Computed values

crystal; space group; case; theory; remark; result
rhombohedral K3Cu3P2; #166; -; r2SCAN meta-GGA; -; "percent change of axes for 1 percent of volume (a) 0.41; percent change of axes for 1 percent of volume (c) 0.19"
scheelite-type LuVO4; -; -; r2SCAN meta-GGA; -; "electronic permittivity 4.84; ionic permittivity 11.1; refractive index 2.20; birefringence 0.116; reflectance below the gap 0.141; electronic polarisability 9.10 Å³ per formula unit"
tetragonal ordered Mg0.8Cd0.2S; #119; p-type carriers; HSE06 with spin–orbit coupling; -; "Seebeck coefficient at 900 K (doping 1e+18 per cm³) 771 μV/K; Seebeck coefficient at 900 K (doping 1e+19 per cm³) 572 μV/K; Seebeck coefficient at 900 K (doping 1e+20 per cm³) 374 μV/K; Seebeck coefficient at 900 K (doping 1e+21 per cm³) 178 μV/K"
triclinic SrAg2BiF8; #2; -; r2SCAN meta-GGA; "has imaginary modes; without LO-TO splitting"; top optical phonon 399 cm⁻¹